DFT results

Task: estimate the a search for surface states (r2SCAN+rVV10) result for trigonal SrCd2P2 (P-3m1) (remark: may differ on a face or cut of like energy).
Answer: computed reach of empty surface states into the gap 0.00 eV, computed reach of filled surface states into the gap 0.00 eV and computed part of the gap that surface states fill 0.00 eV

Task: estimate the DFT (PBEsol) result for the (10-10) surface of DyPt2In (P63/mmc).
Answer: surface energy 1.46 J/m²